DFT results

2×1-reconstructed Si(100) with both atoms of each dimer terminated by one H apiece, reaction Si-H* + HfCpCl3 → Si-Cl* + HfH(C5H5)Cl2 (HfCpCl3 = trichloro(cyclopentadienyl)hafnium), 1.18 nm² cell by r2SCAN+rVV10 → r(Si–Cl) for the bond formed, product structure 2.08 angstrom
clean Si(001)-(2×1) surface, reaction P (adatom) + Si (top layer) → P (top layer) + Si (adatom) (an adatom's exchange into the top layer), 2.36 nm² cell by r2SCAN+rVV10 (remark: a bare dimer is flat rather than buckled in some state; a structure isn't fully relaxed; its electronic state is in doubt) → ΔZPE‡ -0.02 eV
4H-SiC (P63mc), Va_C-Al_Si, 4H polytype, charge -2, spin 1/2, on the hexagonal site of Si and the quasi-cubic site of C, about Cs symmetry, nucleus: C with 4 Si at 1.85 to 1.90 Å, 1.9 Å from the atom with the most spin, mean of 2 alike by r2SCAN on HSE06 geometries (remark: in a test radical the isotropic part was over 25% off the all-electron value) → isotropic HFCC for ¹³C 7.10 MHz, axial component b of the carbon-13 hyperfine tensor (A∥ = a + 2b) 1.63 MHz
RuAl (Pm-3m), F trapped at a vacancy of Ru, F next to 2 Al and 2 Ru, including the vacancy's formation, F taken from HF with release of H2, removed Ru referred to the pure element by r2SCAN+rVV10 on rescaled r2SCAN geometries (remark: not checked against measurements) → E_sol (no ZPE) 2.49 eV, solution energy with zero-point vibrational energy (ZPVE) evaluated at the r2SCAN level 2.42 eV